Computed values

formula, symmetry, system, method, remark, result
Ta3Ru4Al, R-3m, -, optB88-vdW, -, density of states within about 0.2 eV of the Fermi energy 0.798 states/eV per atom
La3AuZn2, -, "(110) slab, approximately 8 Å thick", HSE12s+SOC, -, density of states within about 0.2 eV of the Fermi energy 0.877 states/eV per atom
Ca3La4, -, "(101) film, about 11 Å thick ({771} on the underlying cubic axes), with Sr for the outermost Ca", GGA-PBEsol, -, density of states within about 0.2 eV of the Fermi energy 1.520 states/eV per atom
Ni3GeSi(11-20) surface, P-6m2, 5.7 Å thin film, mBEEF, -, density of states within about 0.2 eV of the Fermi energy 0.527 states/eV per atom
HfZn2Ga2(110) surface, Cmcm, 7.6 Å thin film, r²SCAN, doubtful, density of states within about 0.2 eV of the Fermi energy 0.295 states/eV per atom
Pt4Cu5(001) surface, I4/mmm, 3.8 Å thin film, GGA-PBEsol, -, density of states within about 0.2 eV of the Fermi energy 1.018 states/eV per atom
BaAgZn2, R3m, -, r²SCAN, -, density of states within about 0.2 eV of the Fermi energy 0.546 states/eV per atom; average Fermi velocity 5.792 10⁵ m/s
SrYSb, I4/mmm, "(001) surface, 8.6 Å film", optPBE-vdW, -, density of states within about 0.2 eV of the Fermi energy 1.163 states/eV per atom